Simulation summary

Q: What does GGA-PBEsol give for B20 iron monosilicide (under 12 GPa)?
A: The V/N is 10.2 Å³ per atom.

Task: estimate the r2SCAN meta-GGA result for La2Co2Sn in R-3m.
Answer: V/N 28.9 Å³ per atom

Q: What does r²SCAN+D3(BJ) give for triclinic C10H18Br2N4Te2Sn in P-1?
A: The V/N is 12.0 Å³ per atom.

Task: estimate the r2SCAN meta-GGA result for ScAgSe2 in P3m1.
Answer: V/N 23.8 Å³ per atom

Task: estimate the r2SCAN meta-GGA result for Cs2PbCrCl6 in Fm-3m (spins ferromagnetic).
Answer: V/N 30.3 Å³ per atom

Q: What does PET-OMat-S (machine-learned potential) give for FeIr6Cu in P4/mmm?
A: The V/N is 13.9 Å³ per atom.

Q: What does r2SCAN meta-GGA give for monoclinic PbHgTe2 in C2/m?
A: The V/N is 31.7 Å³ per atom.

Task: estimate the r²SCAN+D3(BJ) result for monoclinic Hf4ZrS8Te2 in C2/m.
Answer: V/N 24.8 Å³ per atom

Task: estimate the MACE-MPA-0 (machine-learned potential) result for Nb3Ni4 in I4/mmm.
Answer: V/N 14.1 Å³ per atom

Q: What does HSE06 hybrid DFT give for Co2Pd2SbAs in P4mm?
A: The V/N is 14.6 Å³ per atom.

Q: What does MS-PBEl give for hexagonal In3AuAl3Ge2 in P-62m?
A: The V/N is 19.9 Å³ per atom.

Task: estimate the rev-vdW-DF2 result for W4Te3 in R-3m.
Answer: V/N 20.1 Å³ per atom